Simulation summary

crystal & case & functional & remark & initial-state O 1s binding-energy shift (relative to its element's mean in the defect-free film) [eV] & initial-state O 1s binding-energy shift (relative to the same atom without the defect) [eV] \\
\hline
amorphous InGaZnO4 with a low mass density of 4.75 g cm⁻³ & O atom (bonded to 1 In and 2 Ga; 3.51 Å from the defect) at interstitial H (charge -1; as a hydroxyl; nearest metals Ga at 2.4 Å, Zn at 2.5 Å, In at 2.5 Å, Zn at 3.0 Å and In at 3.0 Å) & DFT-r2SCAN & not checked against measurements; a learned potential made the glass; it may ionize in a larger cell; metals trap two of the electrons, and in HSE06 such forms are almost never as stable as charge +1; without the cell's charged background, about 0.2 eV higher per unit of positive charge; with the core hole its sign may differ & 0.27 & 0.00 \\